Computed values

Formula, Symmetry, Case, Method, Remark, Magnetic moment per atom [Bohr magnetons per atom]
Ni3Pt (100), I4/mmm, 7.2 Å thick film, HSEsol, "doubtful: the cells may be in different spin or electronic states, so their differences needn't come from the stated change", 0.82
PbAgSm, P6_3mc, -, TM, -, 1.90
AuCoBaP (100), P4/nmm, 5.7 Å thick film, PBEsol, -, 0.00
Co5Fe2Ti (100), I4/mmm, 3.9 Å thick film, PBEsol, doubtful, 1.54
U3O8 (100), Cmmm, 3.5 Å thick film, PBEsol+U, -, 0.18
CuNi3, Imm2, -, mTASK, -, 0.49
Cu2Ni3Co, -, "film, in (0001) orientation,, about 12 Å thick, with platinum in place of the outermost nickel", r2SCAN, -, 0.47
Mn4UP2 (001), P4_2/mnm, 7.1 Å thick film, LDA, doubtful, 0.52
ZnCr4C2P (11-20), P-6m2, 4.3 Å thick film, r2SCAN, -, 0.39
Ni4PtFe, P2/m, -, r2SCAN, -, 1.10
GaIrSr2O6, C2/m, -, r2SCAN, -, 0.20
Co2CsS2 (100), I4/mmm, 5.6 Å thick film, TM, -, 0.03
Pt2Fe, -, "film, in (10-10) orientation,, approximately 13 Å thick", HISS, -, 1.40
Al5Cr2V2, Immm, -, LDA, -, 0.16
VNbO4, Cmcm, -, TPSS, -, 0.33
CoRu5 (10-10), R32, 8.0 Å thick film, PBEsol, -, 0.14
GaFeMn (110), I4mm, 5.5 Å thick film, r2SCAN, -, 2.26
IrFe3 (0001), R-3m, 5.1 Å thick film, HSE06, -, 2.51
CoCaSb2, P4/nmm, -, PBEsol, -, 0.13
MnY2AsO8 (100), I-4m2, 7.1 Å thick film, r2SCAN, -, 0.17
Ni4ZnO5, Immm, "(001) surface, 14.6 Å film", HSE06, not the ground state, 0.80
NiPdFe2 (100), I4/mmm, 3.6 Å thick film, rMS-RPBEl, -, 1.84
Fe2CoNi3, Cmmm, -, PBEsol, -, 1.48
SnMnSe4, P2/m, "2D sheet, 2 monolayers", r2SCAN, -, 0.50